DFT results

rhombohedral Ag2BaGeCl6 (#146) by PBEsol => ΔHf -1.2 eV/atom